Calculated properties

AlN (P63/mmc), +1.5% uniaxial strain along [11-20], other dimensions held by PBE → reciprocal of the direction-averaged inverse hole effective mass 0.654 m₀, strain energy Es 3.160 meV/atom, stress along the uniaxial loading direction (positive for tension) 7.881 GPa
GaAlO3 (#8) by mBJ → reciprocal of the direction-averaged inverse hole effective mass 4.088 m₀
BaAg2O2 (#141), (110) in-plane biaxial strain of +1%, no out-of-plane cell relaxation by PBEsol (remark: doubtful: the differences between the cells may be largely numerical noise or rounding) → reciprocal of the direction-averaged inverse hole effective mass 0.581 m₀
HfSnS4 (#164), -1.6% uniaxial deformation along [11-20] by r²SCAN+D3(BJ) (remark: doubtful) → reciprocal of the direction-averaged inverse hole effective mass 0.402 m₀
La2YAlO6 (#156) by PBE (remark: doubtful) → reciprocal of the direction-averaged inverse hole effective mass 4.956 m₀
ordered W0.25Mo0.75Te2 (#44) by LDA (remark: doubtful) → reciprocal of the direction-averaged inverse hole effective mass 1.385 m₀
ordered In0.5Ga0.5S (#186) by PBE+D3(BJ) → reciprocal of the direction-averaged inverse hole effective mass 0.312 m₀, G_VRH 18.35 GPa, Hill-averaged Young's modulus 46.05 GPa, C11 87.63 GPa, C12 25.83 GPa
BiYO2Te (#107) by LDA → reciprocal of the direction-averaged inverse hole effective mass 0.380 m₀